Simulation summary

According to r2SCAN+rVV10, ScPdGe in P$\bar{6}$2m, no. 189 has a ρ$_{calc}$ of 7.33 g/cm^3, an energy above the convex hull of competing phases of -61 meV atom⁻¹, a cohesive energy of 5.23 eV/atom and a density of states at the Fermi energy of 0.58 per eV per atom. At the DFT (PBEsol) level, CeCoAl$_{4}$ in Pmma, no. 51 shows a ρ$_{calc}$ of 5.00 g/cm^3, an energy above the convex hull of competing phases of 11 meV atom⁻¹ and a density of states at the Fermi energy of 1.17 per eV per atom. According to r2SCAN+rVV10, MgNb$_{2}$O$_{6}$ (magnesium niobate) in Pbcn, no. 60 has a ρ$_{calc}$ of 5.02 g/cm^3, an energy above the convex hull of competing phases of -59 meV atom⁻¹ and a cohesive energy of 6.64 eV/atom. In experiments on it, the density is 5.04 g/cm³ (columbite). At the r2SCAN+U level, maricite-type AgMnVO$_{4}$ shows a ρ$_{calc}$ of 5.26 g/cm^3 and an energy above the convex hull of competing phases of 11 meV atom⁻¹. At the r2SCAN meta-GGA level, A15 Mo$_{3}$Ge in Pm$\bar{3}$n, no. 223 shows a ρ$_{calc}$ of 9.96 g/cm^3, an energy above the convex hull of competing phases of -85 meV atom⁻¹, a cohesive energy of 5.35 eV/atom and a density of states at the Fermi energy of 0.46 per eV per atom. In experiments on it, the density is 9.7 g/cm³ (cubic). At the r2SCAN meta-GGA level, chalcopyrite copper indium diselenide in I$\bar{4}$2d, no. 122 shows a ρ$_{calc}$ of 5.68 g/cm^3, an energy above the convex hull of competing phases of -35 meV atom⁻¹ and a density of states at the Fermi energy of 0.00 per eV per atom. In experiments on it, the density is 5.78 g/cm³ (tetragonal). At the r2SCAN meta-GGA level, Y11RhF36 in P1 shows a ρ$_{calc}$ of 5.30 g/cm^3, an energy above the convex hull of competing phases of 73 meV atom⁻¹ and a cohesive energy of 5.91 eV/atom. At the r2SCAN+rVV10 level, Cu2CdIn2Se5 in Cm shows a ρ$_{calc}$ of 5.73 g/cm^3, an energy above the convex hull of competing phases of 11 meV atom⁻¹ and a cohesive energy of 3.40 eV/atom. According to r2SCAN meta-GGA, BaLaAuS$_{3}$ in Pnma, no. 62 has a ρ$_{calc}$ of 5.40 g/cm^3, an energy above the convex hull of competing phases of 114 meV atom⁻¹ and a cohesive energy of 4.84 eV/atom. According to r2SCAN meta-GGA, Cu2PSe3 in C2/m has a ρ$_{calc}$ of 5.24 g/cm^3, an energy above the convex hull of competing phases of 52 meV atom⁻¹ and a cohesive energy of 3.27 eV/atom. According to r2SCAN meta-GGA, ZrSn2O6 in P-31m has a ρ$_{calc}$ of 6.41 g/cm^3, an energy above the convex hull of competing phases of 99 meV atom⁻¹ and a cohesive energy of 5.64 eV/atom. At the r2SCAN+rVV10 level, zircon lutetium orthovanadate shows a ρ$_{calc}$ of 6.35 g/cm^3, an energy above the convex hull of competing phases of -196 meV atom⁻¹ and a cohesive energy of 6.78 eV/atom. Experiment gives it a density of 6.23 g/cm³ (zircon type). At the r2SCAN meta-GGA level, CdAl$_{2}$O$_{4}$ (cadmium aluminate) in R3m, no. 160 (nonmagnetic calculation) shows a ρ$_{calc}$ of 5.04 g/cm^3 and a cohesive energy of 5.45 eV/atom. According to DFT (PBEsol), BaZnBi$_{2}$ in I4/mmm, no. 139 has a ρ$_{calc}$ of 8.39 g/cm^3, an energy above the convex hull of competing phases of 16 meV atom⁻¹ and a density of states at the Fermi energy of 0.20 per eV per atom. When it is measured, the density is 7.98 g/cm³ (SrZnBi2 type, single crystal, X-ray density, X-ray diffraction). According to r2SCAN meta-GGA, LaPd$_{2}$Zn$_{2}$ in I4/mmm, no. 139 has a ρ$_{calc}$ of 8.24 g/cm^3, an energy above the convex hull of competing phases of 33 meV atom⁻¹, a cohesive energy of 3.68 eV/atom and a density of states at the Fermi energy of 0.46 per eV per atom. According to r2SCAN+rVV10, NpI3 in Cmcm has a ρ$_{calc}$ of 6.79 g/cm^3, an energy above the convex hull of competing phases of -285 meV atom⁻¹ and a cohesive energy of 3.74 eV/atom. Experiment gives it a density of 6.82 g/cm³ (298 K). According to DFT (PBEsol), rock-salt ScSe in Fm-3m has a ρ$_{calc}$ of 5.24 g/cm^3, an energy above the convex hull of competing phases of 38 meV atom⁻¹ and a density of states at the Fermi energy of 0.59 per eV per atom. According to r2SCAN+D4, Ag4Ta7(PF6)F42 in P1 has a ρ$_{calc}$ of 5.14 g/cm^3 and an energy above the convex hull of competing phases of 3 meV atom⁻¹. At the r2SCAN meta-GGA level, Hf$_{5}$Ge$_{3}$N in P6$_{3}$/mcm, no. 193 (nonmagnetic calculation) shows a ρ$_{calc}$ of 12.44 g/cm^3, a cohesive energy of 6.42 eV/atom and a density of states at the Fermi energy of 0.322 per eV per atom. According to r2SCAN+rVV10, CaHo2Te2Se2 in P2/m has a ρ$_{calc}$ of 6.17 g/cm^3 and an energy above the convex hull of competing phases of 24 meV atom⁻¹. At the optB86b-vdW level, La$_{3}$Mg$_{2}$ in I4/mmm, no. 139 shows a ρ$_{calc}$ of 4.93 g/cm^3, an energy above the convex hull of competing phases of 19 meV atom⁻¹ and a density of states at the Fermi energy of 1.25 per eV per atom. According to r2SCAN meta-GGA, L12 AgAu$_{3}$ has a ρ$_{calc}$ of 16.64 g/cm^3, an energy above the convex hull of competing phases of -6 meV atom⁻¹, a cohesive energy of 3.34 eV/atom and a density of states at the Fermi energy of 0.27 per eV per atom. According to r2SCAN meta-GGA, ScPdSn in Pnma, no. 62 has a ρ$_{calc}$ of 7.53 g/cm^3, an energy above the convex hull of competing phases of 26 meV atom⁻¹, a cohesive energy of 4.65 eV/atom and a density of states at the Fermi energy of 0.42 per eV per atom. At the r2SCAN+U level, delafossite CuFeO2 in R-3m shows a ρ$_{calc}$ of 5.50 g/cm^3 and an energy above the convex hull of competing phases of 12 meV atom⁻¹. Experiment gives it a density of 5.41 g/cm³ (delafossite). According to r2SCAN+rVV10, Pt$_{3}$Sb$_{2}$ in Ibam, no. 72 has a ρ$_{calc}$ of 14.45 g/cm^3, an energy above the convex hull of competing phases of -7 meV atom⁻¹, a cohesive energy of 5.16 eV/atom and a density of states at the Fermi energy of 0.24 per eV per atom. At the r2SCAN meta-GGA level, Ca$_{3}$La$_{3}$Ge$_{4}$ in Amm2, no. 38 shows a ρ$_{calc}$ of 4.93 g/cm^3, an energy above the convex hull of competing phases of 34 meV atom⁻¹, a cohesive energy of 4.19 eV/atom and a density of states at the Fermi energy of 0.39 per eV per atom. According to r2SCAN meta-GGA, Zr$_{4}$HO in I4$_{1}$md, no. 109 has a ρ$_{calc}$ of 6.45 g/cm^3, an energy above the convex hull of competing phases of 26 meV atom⁻¹, a cohesive energy of 5.81 eV/atom and a density of states at the Fermi energy of 0.60 per eV per atom. At the r2SCAN+rVV10 level, pyrite-type OsS2 in Pa-3 shows a ρ$_{calc}$ of 9.49 g/cm^3, an energy above the convex hull of competing phases of -528 meV atom⁻¹ and a cohesive energy of 5.44 eV/atom. In the lab, it shows a density of 9.47 g/cm³ (cubic) and a cohesive energy of 5.19 eV per atom. At the r2SCAN meta-GGA level, Ti$_{3}$MoB$_{4}$ in Pm, no. 6 shows a ρ$_{calc}$ of 5.64 g/cm^3, an energy above the convex hull of competing phases of -2 meV atom⁻¹, a cohesive energy of 6.44 eV/atom and a density of states at the Fermi energy of 0.39 per eV per atom. According to r2SCAN+rVV10, In2SnSe4 in Cc has a ρ$_{calc}$ of 5.44 g/cm^3, an energy above the convex hull of competing phases of 29 meV atom⁻¹ and a cohesive energy of 3.38 eV/atom. At the r2SCAN+rVV10 level, Li3ZnGa6 in R-3m shows a ρ$_{calc}$ of 4.90 g/cm^3, a cohesive energy of 2.72 eV/atom and a density of states at the Fermi energy of 0.031 per eV per atom. At the r2SCAN meta-GGA level, Sc$_{3}$SiS$_{2}$ in C2/m, no. 12 shows a ρ$_{calc}$ of 3.35 g/cm^3, an energy above the convex hull of competing phases of 17 meV atom⁻¹, a cohesive energy of 5.47 eV/atom and a density of states at the Fermi energy of 0.28 per eV per atom.